DFT results

Formula	Space group	System	Method	Result
GaCdSbSe	R3m, no. 160	manganese substituting for gallium (Mn(Ga))	r2SCAN+rVV10 with HSE06 band edges	number of unpaired electrons (q = 0) 4; number of unpaired electrons (q = -1) 5
GaZn₂O₂N(110) slab	Cmc2₁, no. 36	top layer ZnO, then ZnO, from the bulk band edges	r2SCAN	ionisation energy 5.98 eV